* GaMnCuSeS2 (P1): PET-OMat-S (machine-learned potential) (remark: not the ground state) volume 21.0 Å³ per atom
* In2TeSe (P-3m1), nanosheet, 2-layer: HSEsol electron affinity 4.52 eV
* InAg2AuSc4 (R-3m), neutral silver monovacancy, 32-atom supercell, referenced to the pure elements: mBEEF (remark: doubtful: it includes the strain energy of another functional's geometry) formation energy 1.44 eV
* Al8Cu3Ag2(110) surface (Cmmm), 20.5 Å thick layer: DFT-PBEsol density of states within about 0.2 eV of the Fermi level 0.279 states/eV per atom
* Mg3Au4Sn (Im-3m), Ga substituting for Sn, 1 in 4: DFT-PBEsol substitution energy -0.41 eV
* GaIrV6 (Pm-3), lithium substituting for gallium, 1/4 substitution: MACE-MPA-0 (machine-learned potential) substitution energy 2.54 eV
* MnNaCs2H6(11-20) surface (P-3m1), 12.4 Å thick layer: optB86b-vdW (remark: doubtful: it includes the strain energy of another functional's geometry) surface energy 0.32 J/m²
* NaCaClBr2 (Cmcm), neutral Br vacancy, 30-atom cell: PBEsol+D3(BJ) computed widest gap near the Fermi level 3.167 eV, computed gap between filled and empty levels 0.176 eV
* Ga2MnS2Se2 (C2), silicon substituting for gallium (site 1 of 2), 1/10 substitution: PBEsol+DMFT largest lasting moment of a d shell in the paramagnet 4.776 μB, largest instantaneous moment of a d shell 4.800 μB
* 6H-Ta2Ba4O9 (P63/m), phosphorus substituting for oxygen (4-fold site), 1/18 substitution: r²SCAN+rVV10 substitution energy 5.29 eV
* Li2S (P63/mmc): DFT-r2SCAN lattice constant a 3.911 Å, lattice constant c 7.060 Å, density 1.632 g/cm³, mean distance to the nearest neighbour 2.293 Å, shortest distance between two atoms 2.233 Å [expt.: Li2S (cubic, Fm-3m): density 1.64 g/cm³ (298 K)]
* Ta2PdC (R-3m), neutral Pd-on-Ta antisite, 28-atom cell, from the pure elements: MS1 (remark: doubtful: it includes the strain energy of another functional's geometry) formation energy 1.72 eV